Simulation summary

monoclinic TiIrPd₂Si₄ in No. 6, -2% (001) biaxial strain
functional: DFT (PBEsol)
lattice constant a: 5.084 Å
lattice constant b: 3.795 Å
lattice constant c: 6.301 Å
density: 8.458 g/cm³
mean distance to the nearest neighbour: 2.440 Å
shortest distance from Ti to its first shell of neighbours: 2.465 Å

cubic Gd₆Pt₁₃Ge₄ in No. 229
functional: PBE+U
lattice constant a: 9.609 Å

monoclinic Hf₂Zr₅N₇ in No. 12, -1.2% (010) biaxial strain
functional: DFT (PBEsol)
lattice constant a: 10.53 Å
lattice constant b: 3.234 Å
lattice constant c: 9.500 Å
density: 9.402 g/cm³
mean distance to the nearest neighbour: 2.226 Å
shortest distance from N to its first shell of neighbours: 2.206 Å

hexagonal K₃Na₃CoO₄ in No. 186
functional: PBE+U
lattice constant a: 8.425 Å
lattice constant c: 6.027 Å